Computed values

AlTi2N (space group No. 160), neutral missing titanium atom (v_Ti) (site 1 of 2), pure-element reservoirs, 28-atom supercell | PBEsol | formation energy: 3.89 eV
HfZr3Au2 (space group P4mm), (110) surface, 9.2 Å film | PBEsol | surface energy: 1.92 J/m²
Al5Co2Ta (space group No. 139), (100) face, 7.8-Å-thick slab | HSE03 (remark: doubtful: it includes the strain energy of another functional's geometry) | surface energy: 2.37 J/m²
TaTe4 (space group C2/c), Ir substituting for Ta, 1 in 6 | r2SCAN+rVV10 (remark: doubtful: it includes the strain energy of another functional's geometry) | substitution energy: 2.83 eV
Zn2PdCaGe (space group No. 5), gold on the zinc site (Au_Zn) (5-fold site), on 1 of 10 sublattice sites | BLYP (remark: doubtful: the cells may differ in a second way, such as a distortion that only some of them made, so their differences needn't come from the stated change) | density of states within about 0.4 eV of the Fermi level: 0.418 states/eV per atom
ordered Zr0.5Ti0.5Te2 (space group No. 10) | optB86b-vdW | density of states within about 0.4 eV of the Fermi level: 0.474 states/eV per atom
zincblende InAs (space group No. 216), rhenium on the indium site (Re_In), 6.25% Re doping | HSE06 | theoretical gap between filled and empty levels: 0.337 eV
Cu2Ag (space group No. 139), (110) face, 7.7-Å-thick slab | PBEsol | work function: 4.54 eV